We ran PET-MAD-S 1.6+D3(BJ) (machine-learned potential) on a sheet of ZnBi2Se4 [R-3m] (1 layer) and found that its formation energy from the elements is -0.43 eV per atom.
We ran r²SCAN+rVV10 on Hf<sub>3</sub>ZrSe<sub>8</sub> [P-3m1] (remark: doubtful: it includes the strain energy of another functional's geometry) and found that its formation energy from the elements is -1.55 eV per atom.